First-principles data

We ran GFN1-xTB (tight binding) on PbSi₃C₄ in Amm2 (Pm ordering) and found that its energy relative to the Amm2 order is 0.006 meV/atom.